We ran DFT (r2SCAN) on WRu3SiGe in I4/mmm and found that its formation energy is -0.28 eV per atom.
When a (11-20)-oriented surface of KLiMnCl6 in P312 (film thickness 9.3 Å) is calculated with hybrid DFT (HSE06) (remark: doubtful: the cell's symmetry or starting geometry may have kept it from a lower structure), the largest single-site spin moment (m_max) is 3.240 μ_B.
When a neutral Mg monovacancy (VMg) (site 2 of 3) in Mg5Zn in P4/mmm (54-atom supercell, Zn-rich conditions) is calculated with DFT (r2SCAN) (remark: doubtful), the formation energy E_f is 1.01 eV.
We ran DFT (r2SCAN) on a (001) slab of Zr2ZnC (ca. 9 Å thick, in the ordered crystal's own setting) and found that its density of states within about 0.2 eV of the Fermi energy is 0.585 states/eV per atom.
We ran GAM on CaFeO2Cl in C2/m (remark: not the ground state) and found that its largest single-site spin moment (m_max) is 3.995 μ_B.
When Pd4Ni5 in I4/mmm is calculated with EAM (force field), the elastic constant C44 is 74.85 GPa, the ν_VRH is 0.355, the vL (polycrystal) is 4.583 km s⁻¹, the transverse wave speed cT in a polycrystalline solid is 2.171 km s⁻¹ and the Debye temperature (elastic) is 310.4 K.
We ran r2SCAN+rVV10 on a (1 1 0)-oriented surface of FePt4Ni4 in I4/mmm (film thickness 11.1 Å) and found that its total magnetic moment per atom is 0.91 μB/atom.
We ran DFT (r2SCAN) on a (11-20)-oriented surface of RbSnInCl6 in P312 (film thickness 14.1 Å) and found that its conduction band minimum below the vacuum level is 3.46 eV.
We ran r2SCAN+D3(BJ) on a sheet of WMoSSe3 in P21/m (1 layer) (remark: doubtful) and found that its conduction band minimum below the vacuum level is 4.03 eV.
When a neutral native F interstitial (F_i) in CsLiHgF6 in P312 (27-atom supercell) is calculated with optB88-vdW (remark: doubtful: the cells may differ in a second way, such as a distortion that only some of them made, so their differences needn't come from the stated change), the density of states within about 0.4 eV of the Fermi energy is 0.407 states/eV per atom.
When Ce at the Ta position (CeTa) in AlB2-type TaB2 in P6/mmm (x_Ce = 12.5%) is calculated with hybrid DFT (HSE06), the density of states within about 0.4 eV of the Fermi energy is 0.297 states/eV per atom.
When a (1 0 0)-oriented surface of Zr5In in Cmmm (film thickness 8.8 Å) is calculated with vdW-DF, the work function is 3.27 eV.